## (110) Ti₃MoN surface (Pm-3m, #221)
r2SCAN results
work function: 3.33 eV

## Pt(001) on SiO2(0001) (quartz structure)
r2SCAN+rVV10 results
remark: this method failed a lab check: a work of adhesion's change between two substrates
work of separation: 0.380 J/m²
work of adhesion (at most twice the metal's surface energy): 0.384 J/m²
contact angle: 148 degrees